Computed values

Formula  System  Theory  eQV_zz/h at the ⁷⁵As nucleus [MHz]  ∫(ρ↑ − ρ↓) dV over the atom's Voronoi cell [electrons]
GaAs  substitutional P on the Ga site, charge +1, spin 1/2, about C3v symmetry, nucleus: As with 1 P at 2.46 Å and 3 Ga at 2.48 to 2.49 Å, with the most spin, mean of 3 alike  DD-PBE0 on HSE06 geometries  132  0.149